DFT results

crystal	space group	system	theory	work function [eV]
CaAu6 (112) surface	C2/c, monoclinic	-	r2SCAN	4.46
LiMo6S8	R-3	(11-20) surface	r2SCAN	5.39
Ir2SnSb (110) surface	Pmc2_1, orthorhombic	-	r2SCAN+rVV10	4.74
Mg5NbRh6 (10-10) surface	P-3m1, trigonal	-	r2SCAN	3.98
Ti6ON5 (10-1) surface	C2/m, monoclinic	-	r2SCAN	2.58
YNiBC	P4/nmm	(110) surface, no spin	r2SCAN	3.47
CsBaFe4As4 (001) surface	P4/mmm, tetragonal	-	r2SCAN	0.84
ZrPd6Au5	Cmmm	(010) surface	r2SCAN	4.97
Hf2AlSi2 (201) surface	P4/mbm, tetragonal	-	r2SCAN	4.30
MgRh7 (110) surface	Fm-3m, cubic	-	r2SCAN	4.52
CuAgAu2	P4/mmm	(103) surface	r2SCAN	4.74
Ba2YMoO6	Fm-3m	(110) surface	r2SCAN	3.31
SrAg (001) surface	Pnma, orthorhombic	-	r2SCAN	2.55
ScCoSi (001) surface	P4/nmm, tetragonal	-	r2SCAN	3.27
NiPtSi2	P21/m	(11-1) surface, no spin	r2SCAN	4.90
Sc2ZrN3	Immm	(010) surface	r2SCAN	2.07
antiperovskite Sc3AlC (110) surface	Pm-3m, cubic	-	PBEsol	2.56
Pt3Cd2 (201) surface	P4/m, tetragonal	-	r2SCAN	4.68
CaFe2SiC (112) surface	Cmcm, orthorhombic	-	r2SCAN	3.84
Nb6InAl (211) surface	Pm-3, cubic	-	r2SCAN	3.94
KMo3Se3	P63/m	(10-10) surface	r2SCAN	3.14
Zr13Zn2	P-1	(-111) surface	r2SCAN	3.78
Sc2MgGe2 (221) surface	P4/mbm, tetragonal	-	r2SCAN	3.95
WOs3	P63/mmc	(0001) surface	r2SCAN+rVV10	5.10